Formula, Space group, Case, Theory, Frequency below which phonons contribute 50% of κL [cm⁻¹], Frequency below which phonons contribute 90% of κL [cm⁻¹]
KIn(CO3)2, R-3, at 300 K, r2SCAN meta-GGA, 55, 131
Ca₂TeO₅, C2/c, T = 600 K, r2SCAN meta-GGA, 79, 339
Cu2Ga2Se3S, C2, at 600 K, r2SCAN meta-GGA, 30, 69
Ti₃Ni₄Sb₄, I4̄2m, T = 300 K, r2SCAN meta-GGA, 54, 108
Sr₃LaRhO₆, R3̄c, T = 600 K, r2SCAN meta-GGA, 63, 214
Cd₂P₃Cl, C2/c, T = 300 K, r2SCAN meta-GGA, 35, 161
K2CdCr2O8·2H2O, P-1, at 300 K, r2SCAN meta-GGA, 45, 135
V₃AsTe₃, P6₃/m, T = 600 K, r2SCAN meta-GGA, 36, 101
Na₂Ba₂B₁₀O₁₇(OH)₂, C2, T = 300 K, r2SCAN meta-GGA, 65, 314
Y2Ag2Te3Se, Cm, at 300 K, r2SCAN+rVV10, 23, 134
Co3O4, Fd-3m, at 600 K, r2SCAN+U, 100, 276
FeAsO₄, P1̄, T = 300 K, r2SCAN+U, 56, 156